Crystal  Space group  Case  Method  Remark  Result
exit-channel complex of the gas-phase ZrF4 + Al(CH3)3 → Zr(CH3)F3 + Al(CH3)2F ligand exchange  -  singlet spin state  ωB97X-D3(BJ)  -  r(Zr–F) of the scissile bond 2.14 Å; zirconium-fluorine bond order from Mayer analysis for the bond that the reaction breaks 0.39; r(Al–C) of the scissile bond 4.18 Å; aluminum-carbon bond order from Mayer analysis for the bond that the reaction breaks 0.00; zirconium–carbon distance for the bond that the reaction forms 2.19 Å; Zr-C Mayer bond order (bond formed by the reaction) 1.09
alpha-quartz silicon(IV) oxide  P3221  As(O), total magnetic moment 1 μB for q = +2 and 0 μB for q = +1, metastable configuration at q = +1  DFT-HSE06  it has rearranged away from the named sites; a lower state was found  E(2+/+) - E_VBM 3.26 eV; E_CBM - E(2+/+) 4.57 eV
−3.0% in-plane-strained GaN(10-10) with no spectator adsorbates  -  reaction H* + H* → H2(g) (recombinative desorption) at two bonded surface atoms (Ga-H and N-H), surface cell area 1.24 nm²  ωB97M-V//r2SCAN+rVV10  r2SCAN+rVV10 missed its lab check on barriers  activation barrier 2.79 eV; reverse barrier height with respect to the products in their adsorbed state 0.87 eV
O vacancy filled by one H in amorphous In-Ga-Zn oxide, In:Ga:Zn atomic ratio 1:1:4  -  -  HISS  a learned potential made the glass; not checked against measurements; leaves out levels buried in the valence band; some of its traps are shallow in r2SCAN, and may ionise in a larger cell  standard deviation among sites of the filled Kohn-Sham defect level, charge state -1 0.52 eV
LaScO3 perovskite  -  film with -2% biaxial strain in the (111) plane, P21/c symmetry, pseudocubic frame with a ≤ b ≤ c, single-domain state at constant strain and 0 K  DFT-PBEsol  not checked against measurements  lowest principal static k-value 27.0; intermediate principal value of the static permittivity tensor 29.7; static dielectric constant κ along the highest-permittivity principal axis 29.8
amorphous Si36N22C28H54 (SiCN:H, [H] = 39 at.%)  -  reaction Si-N + HCl → Si-Cl + H-N of one molecule with one Si-N bond, at one 1.77 Å bond picked for a low transition state, with the attacked Si bonded to 1 H, 1 N and 2 C, and the leaving N to 1 H and 2 Si at angles of 114° and 121° to the bond, in the product  r2SCAN+rVV10  the glass is a bond-switching model  net charge on the attacked Si by Bader partitioning 2.75 e; Bader charge on the leaving N atom -1.61 e; Bader charge on the Cl atom of the molecule -0.77 e; Bader charge on the transferred H atom 0.41 e
gas-phase reaction InMe2Br → InMeBr + Me  -  -  PBE0-D3(BJ)  -  In-C bond length to the leaving ligand in the reactant 2.137 Å; cumulative Wiberg-Mayer bond order of the leaving ligand to the remaining fragment 0.86; relaxed force constant of the breaking bond 199 N/m; net Bader charge on the leaving group in the reactant -0.33 e; D_e (frozen fragment geometries) 297 kJ mol⁻¹
polar orthorhombic (Pca21) Hf0.5Zr0.5O2 with Sn on 6.25% of the cation sites  -  0 GPa, Hf15Zr15Sn2O64 quasirandom supercell, single configuration  r2SCAN+rVV10  -  density 8.219 g/cm^3; effective polar phonon frequency 307 cm⁻¹